Computed values

Bi3SbO7 (P-1), Bi self-interstitial, under the most favorable growth conditions for the defect
functional: r2SCAN with HSE06 band edges
midgap formation energy: 2.19 eV

(010) BeGeAsP surface (Cc), outermost layer BeP, subsurface GeAs, from the bulk band edges
functional: r²SCAN
valence band maximum below the vacuum level: 5.34 eV

(100) Rb4P2S6·6H2O surface (P21/c), outermost layer a half layer of H, subsurface H, O, H, O, H, a half layer of H and Rb, from the bulk band edges
functional: r²SCAN
electron affinity: 0.69 eV

BiScO4 (Cmmm), Gd dopant on a Bi site
functional: r2SCAN with HSE06 band edges
N_unpaired (excluding 4f, q = 0): 0.00
N_unpaired (excluding 4f, q = -1): 1
N_unpaired (excluding 4f, q = -2): 0.00

LaV0.375Y0.625O3 (Pnma), random alloy
functional: r2SCAN+U
mixing energy: 36.6 meV/atom
mixing enthalpy interaction parameter: 0.782 eV per shared site
crystallographic density Dx: 6.15 g/cm^3
excess volume relative to Vegard's law: 0.6 %

gallium(III) nitride, Be–S complex (Be_Ga–S_N)
functional: HSE06
remark: shallow levels aren't counted
stable charge state for all Fermi levels in the gap: 0 e

zircon-type ZrSiO4, Al–F complex (Al_Si–F_O)
functional: HSE06
remark: shallow levels aren't counted
q_max (most positive stable charge): 1 e
lower limit of the stable charge-state range: -1 e

(211) LuCu2O4 surface (I41/a), outermost layer LuO2, subsurface Cu3O2, from the bulk band edges
functional: HSE06
electron affinity: 4.75 eV

alpha-quartz silicon dioxide, C–Cu complex (C_Si–Cu_i)
functional: PBE0
remark: the host may rearrange around C_Si–Cu_i(-1); C_Si–Cu_i(-2) can rearrange into a lower defect; the host may rearrange around C_Si–Cu_i(-2); some electrons of C_Si–Cu_i(-2) may be the host's own; C_Si–Cu_i can rearrange into a lower defect
charge-state transition level (-/2-) referenced to the VBM: 7.96 eV

silver copper sulfide (Pnma), H at an interstitial site, under the most favorable growth conditions for the defect
functional: r2SCAN with HSE06 band edges
midgap formation energy: 1.64 eV

Bi2Ge3O9 (P63/m), Cl dopant on an O site
functional: HSE06
charge-state transition level (+/-) referenced to the VBM: 3.42 eV
charge-state transition level (+/-) under the CBM: 1.11 eV

(101) LiPd2Tl surface (I4/mmm), outermost layer a half layer of Li, subsurface Pd
functional: r²SCAN
vacuum work function: 3.32 eV

(110) Cu2MnSiS4 surface (Pmn21), outermost layer MnS, subsurface CuS
functional: r²SCAN
shift of the outer S atoms toward the vacuum, relative to the slab midplane: 0.11 Å
shift of the outer Mn atoms toward the vacuum, relative to the slab midplane: -0.76 Å

SrGa2Si2O8 (P21/c), H at an interstitial site
functional: r2SCAN with HSE06 band edges
charge-state transition level (+/-) referenced to the VBM: 4.38 eV
charge-state transition level (+/-) under the CBM: 1.59 eV

Ga4SiO8 (C2/m), H at an interstitial site, under the most favorable growth conditions for the defect
functional: r2SCAN with HSE06 band edges
remark: further charges may be stable
midgap formation energy: 0.59 eV

calcium fluoride (Fm-3m), La–vacancy complex (La_Ca–V_Ca)
functional: HSE06
remark: the host may rearrange around La_Ca–v_Ca(+1); the host may rearrange around v_Ca(0)
binding energy (positive means attraction) for La_Ca (q = +1) + V_Ca (q = 0) -> (La_Ca–V_Ca) (q = +1): 0.38 eV

(10-10) CaIn2P2 surface (P63/mmc), outermost layer In (out of InP), subsurface P (out of InP) and Ca, from the bulk band edges
functional: r²SCAN
electron affinity: 2.22 eV

Ga5P3Se3 (Pmm2), N on Se's site, site 2h at 0.5 0.34 0.73, in the growth that favours it most
functional: r2SCAN with HSE06 band edges
remark: further charges may be stable
midgap formation energy: 1.62 eV

CaGaO(BO3) (Ccc2), N on O's site, site 8d at 0.2 0.36 0.32
functional: r2SCAN with HSE06 band edges
number of unpaired spins in charge state +3: 0.00
number of unpaired spins in charge state +2: 1
number of unpaired spins in charge state +1: 0.00
number of unpaired spins in charge state 0: 1
number of unpaired spins in charge state -1: 0.00

monoclinic hafnia, Mg–N complex (Mg_Hf–N_O)
functional: r²SCAN
binding energy (positive means attraction) for Mg_Hf (q = 0) + N_O (q = +2) -> (Mg_Hf–N_O) (q = +2): 3.28 eV
binding energy (positive means attraction) for Mg_Hf (q = -2) + N_O (q = +2) -> (Mg_Hf–N_O) (q = 0): 1.74 eV
binding energy (positive means attraction) for Mg_Hf (q = -2) + N_O (q = -1) -> (Mg_Hf–N_O) (q = -3): -0.71 eV

(130) Sr2ZnHfS5 surface (Cmc21), outermost layer S, subsurface S and S
functional: r²SCAN
shift of the outer S atoms toward the vacuum, relative to the slab midplane: -0.30 Å

As2SeS2 (P21/c), antisite Se on the As sublattice, Wyck. 4e, frac. coords [0.05, 0.13, 0.28]
functional: DD-RSH-CAM
charge-state transition level (+/0) referenced to the VBM: 1.16 eV
charge-state transition level (+/0) under the CBM: 0.80 eV
charge-state transition level (0/-) referenced to the VBM: 1.21 eV
charge-state transition level (0/-) under the CBM: 0.74 eV

Zr3CN2 (P-3m1), (0001) surface, ending in N over Zr and, on the other side, ending in Zr over C
functional: r²SCAN
average surface energy: 2.78 J m-2
tensile surface stress averaged over both faces and all in-plane directions: -2.8 N/m

tetragonal BTO, interstitial Ba (Ba_i) diffusion, ion charge: 2, path: the easiest that leads in all three directions
functional: r2SCAN on a learned potential's paths
Em (3D): 1.23 eV

Mg2Ga2SeS4 (P-3m1), (0001) surface, ending in S over Ga, from the bulk band edges
functional: HSE06
electron affinity: 3.94 eV

magnesium sulphate (Pnma), C dopant on an O site, Wyckoff 8d, x = 0.12, y = 0.07, z = 0.34
functional: HSE06
charge-state transition level (2+/+) referenced to the VBM: 2.64 eV
charge-state transition level (2+/+) under the CBM: 5.21 eV
charge-state transition level (+/0) referenced to the VBM: 3.40 eV
charge-state transition level (+/0) under the CBM: 4.44 eV
charge-state transition level (0/-) referenced to the VBM: 4.64 eV
charge-state transition level (0/-) under the CBM: 3.20 eV

YAlC (Cmcm), (021) surface, ending in Y over AlC
functional: r2SCAN+rVV10
vacuum work function: 2.96 eV

Pr2Tl (Pmmn), (100) surface, ending in Pr2Tl over Pr2Tl
functional: r²SCAN
remark: 4f moments left out
sphere-integrated magnetisation of the outermost praseodymium atoms: 0.28 μB

(01-1) BaCa2Ge3O9 surface (P-1), outermost layer 2 O, subsurface CaO, from the bulk band edges
functional: r²SCAN
valence band maximum below the vacuum level: 6.96 eV

(010) La5Mo2O12 surface (P1), outermost layer O (out of 4 O), subsurface LaMo2O4, from the bulk band edges
functional: HSE06
valence band maximum below the vacuum level: 5.32 eV

Ag2ZnIn2S5 (Cm), Sn dopant on an In site, Wyckoff position 2a (0.6, 0, 0.61)
functional: r2SCAN with HSE06 band edges
remark: further charges may be stable
number of unpaired spins in charge state +1: 0.00
number of unpaired spins in charge state 0: 1

(100) lithium dihydrogen arsenate surface (Pna21), outermost layer H (out of LiH2), subsurface O, O, As, 2 O, LiH2, LiH (out of LiH2) and O
functional: r²SCAN
energy of filled surface states above the top of the valence band: 0.45 eV
isotropic surface stress f (tensile positive): 0.2 N/m